| Compound | Space group | System | Method | Remark | Result |
|---|---|---|---|---|---|
| Sr-Ag-Au-Ga compound SrAg2AuGa4 | I4/mmm | uniaxially strained by +3.6% along [001] | r2SCAN meta-GGA | doubtful | ΔE vs. the undeformed cell 2.861 meV atom⁻¹ |
| PbHg3Te4 | Amm2 | - | r2SCAN meta-GGA | - | volume 38.6 A^3/atom |
| Fe-Ru-Pt-Ni compound FeRuPt4Ni4 | P4mm | (110)-plane biaxial strain: +1.5%, cell clamped out of plane | HSE06 hybrid DFT | - | mean density of states in a window of roughly ±0.2 eV centred on EF 0.376 states/eV per atom; spin polarisation near the Fermi level -25.90 %; max. atomic spin moment ms 3.433 Bohr magnetons |
| Cs2PdF3Br | Amm2 | - | DFT (PBEsol) | - | volume 25.7 A^3/atom |
| MgO10 (magnesium oxide) | P4/mmm | - | r²SCAN+D3(BJ) | - | lowest optical phonon frequency at Γ (imaginary shown as negative) -272.0 1/cm; reflectance at 589 nm 94.37 %; refractive index at a wavelength of 589 nm 0.076; imaginary refractive index (589 nm) 2.056; refractive index at a wavelength of 193 nm 0.900; imaginary refractive index (193 nm) 0.659 |
| Rh-Ni-Ag-In compound RhNiAgIn3 | Amm2 | (001) in-plane biaxial strain of +2% | r2SCAN meta-GGA | - | volume 17.4 A^3/atom |
| Pt-Ni-Sn compound Pt2Ni3Sn4 | P3m1 | - | HSE06 hybrid DFT | - | volume 17.3 A^3/atom |
| Al4SiO4 | Cmc21 | - | DFT-LDA | doubtful: it includes the strain energy of another functional's geometry | formation energy -2.33 eV atom⁻¹ |